Computed values

* Y2ScAg intermetallic [P4/mmm]: r2SCAN formation energy -0.11 eV/atom
* hexagonal Sb2Te [P-3m1], point defect Br_Te (3-fold site), 1 out of 12: v2-sregTM N(E) within ~0.4 eV of E_F 0.308 states/eV per atom